DFT results

* Ta3SeBr6Cl [P3m1, #156]: r2SCAN+rVV10 electron DOS mass mde 5.5 m_e, effective conduction band density of states (300 K) 3.3e+20 per cm³, gap to the next-higher conduction band 0.94 eV, hole mass 7.9 m_e, valence-band density-of-states effective mass 10 m_e, hole effective density of states (Nv) at room temperature 8e+20 per cm³
* NaTlPu2Cl8 [P2/m]: r2SCAN+rVV10 electron DOS mass mde 21 m_e, effective conduction band density of states (300 K) 2.4e+21 per cm³, CB1–CB2 separation within the CBM spin channel 0.18 eV, valence-band density-of-states effective mass 33 m_e, hole effective density of states (Nv) at room temperature 4.7e+21 per cm³, VB1–VB2 splitting in the spin channel of the VBM 0.09 eV
* C9H18Cl4N3O2P3 [P-1]: r2SCAN+rVV10 electron DOS mass mde 5.5 m_e, effective conduction band density of states (300 K) 3.2e+20 per cm³, gap to the next-higher conduction band 0.00 eV, hole mass 23 m_e, valence-band density-of-states effective mass 13 m_e, hole effective density of states (Nv) at room temperature 1.2e+21 per cm³
* Au2Se [Pn-3m, #224]: r2SCAN+rVV10 electron DOS mass mde 0.33 m_e, effective conduction band density of states (300 K) 4.8e+18 per cm³, gap to the next-higher conduction band 0.58 eV, hole mass 2.1 m_e, valence-band density-of-states effective mass 6.6 m_e, hole effective density of states (Nv) at room temperature 4.2e+20 per cm³